{"compound": "Ru", "space_group": "P6_3/mmc", "system": "cobalt as a solute on the (0001) face, Co adsorbed at a terrace hcp site, unreconstructed stepped (01-19) surface with the A step (close-packed, square microfacet), 10.5 Å mean terrace width, A/B steps alternating, 1 Co every 8.1 Å along the step direction", "method": "GGA-PBEsol", "height above the unrelaxed terrace [Å]": 1.63, "shortest Co-Ru distance [Å]": 2.31}
{"compound": "W", "space_group": "Im-3m", "system": "solute In on the (110) surface, unreconstructed, with the step along [1-11], on the vicinal (5 4 -1) surface with terraces 11.6 Å wide, one In per 8.2 Å of step, with In as an adatom on the terrace", "method": "GGA-PBEsol", "height above the unrelaxed terrace [Å]": 2.21, "shortest In-W distance [Å]": 2.80}